Simulation summary

formula; functional; remark; result
Au on S's site in free-standing monolayer 1T-HfS2; dielectric-dependent range-separated hybrid r2SCAN; -; "charge state with the lowest formation energy at midgap E_F 1 e; most positive thermodynamically stable charge 1 e; lowest accessible stable charge state q 0.00 e"
Au_W point defect in suspended monolayer 2H-WS2; hybrid DFT (HSE06); -; "charge state with the lowest formation energy at midgap E_F 0.00 e; most positive thermodynamically stable charge 1 e; lowest accessible stable charge state q -1 e"
an adatom of Ni on free-standing monolayer PdSe2 (pentagonal); hybrid DFT (HSE06); -; "charge state with the lowest formation energy at midgap E_F 0.00 e; most positive thermodynamically stable charge 0.00 e; lowest accessible stable charge state q -1 e"
vacant Zr site in free-standing monolayer 1T-ZrSe2; rev-vdW-DF2; -; charge state with the lowest formation energy at midgap E_F 0.00 e
substrate-free 1L 2H-MoTe2 with one Os adatom; hybrid DFT (HSE06); -; "charge state with the lowest formation energy at midgap E_F 0.00 e; most positive thermodynamically stable charge 1 e; lowest accessible stable charge state q -1 e"
Se on S's site in free-standing monolayer 1T-SnS2; r2SCAN+rVV10; -; charge state with the lowest formation energy at midgap E_F 0.00 e
substitutional O2 on the S site in freestanding single-layer 1T-ZrS2; dielectric-dependent range-separated hybrid r2SCAN; -; "charge state with the lowest formation energy at midgap E_F 0.00 e; most positive thermodynamically stable charge 2 e; lowest accessible stable charge state q -2 e"
OH-on-Se defect in unsupported monolayer InSe; rev-vdW-DF2; -; charge state with the lowest formation energy at midgap E_F 1 e
coplanar P_S–V_S defect pair in 2D 2H-MoS2 (free-standing monolayer); rev-vdW-DF2; -; charge state with the lowest formation energy at midgap E_F -1 e
an adatom of Al on free-standing monolayer 2H-MoSe2; rev-vdW-DF2; -; charge state with the lowest formation energy at midgap E_F 1 e
substitutional O2 on the Se site in freestanding single-layer 1T-SnSe2; dielectric-dependent range-separated hybrid r2SCAN; -; "charge state with the lowest formation energy at midgap E_F 0.00 e; most positive thermodynamically stable charge 2 e; lowest accessible stable charge state q 0.00 e"
Al_Ga point defect in suspended monolayer GaS; dielectric-dependent range-separated hybrid r2SCAN; a charge is only barely stable; "charge state with the lowest formation energy at midgap E_F 0.00 e; most positive thermodynamically stable charge 1 e; lowest accessible stable charge state q -1 e"